- C₂H₆N₁₀O₂ (P-1), at a pressure of 4 GPa: rVV10 lowest q = 0 optical phonon frequency ν_opt (minus sign if imaginary) 71.57 cm^-1